First-principles data

We ran r²SCAN+rVV10 on a single Rh atom adsorbed at the B step edge (triangular microfacet) of Ir(111) (remark: this method missed its lab check on barriers) and found that its Ehrlich-Schwoebel barrier by a hop (descent saddle less terrace saddle) is 0.108 eV and its Ehrlich-Schwoebel barrier by exchange (descent saddle less terrace saddle) is 0.418 eV.
We ran rev-vdW-DF2 on the band of the bend of OH bonded to two Hf (the higher in wavenumber of 2 such; one mode per cell) at the reacting site before the step O-H* + GaEt3 → O-GaEt2* + C2H6 on hydroxylated m-HfO₂(-111) with 2.3 terminal and 2.3 bridging OH groups per nm² (A_cell = 1.3 nm²) (remark: not checked against measurements) and found that its infrared intensity (per cell, field normal to the surface) is 0.2 km/mol.